First-principles data

Crystal, Symmetry, Theory, Result
TlPu2F8, C2/m, r2SCAN+U, occupation n_5f per Pu atom 4.8; DOS-weighted average of E − EF over occupied Pu 5f states -2.26 eV; occupation n_2p per F atom 5.5; DOS-weighted average of E − EF over occupied F 2p states -5.21 eV
monoclinic C6H7NO3, P21/m, r2SCAN+rVV10, "occupation n_2p per N atom 3.3; nitrogen 2p band centre (filled states only, valence band top at zero) -2.77 eV"
tetragonal MnPd12In3, P4/mmm, r2SCAN, bulk modulus B0 161 GPa
monoclinic K2V2O5, C2/m, r2SCAN+U, "b-axis hole effective mass 4.9 m₀; a-axis hole mass mh,a 7.0 m₀"